Simulation summary

monoclinic MnInSnCl5 (C2/c) by r²SCAN+U+rVV10 shifted to the HSE06 gap => onset of direct absorption at 1 per μm 4.01 eV, theoretical onset above band gap 0.23 eV, onset of direct absorption at 10 per μm 4.09 eV, direct absorption at 589 nm 0.00 per μm, efficiency of an ideal solar cell 0.5 μm thick by direct absorption 0.0 %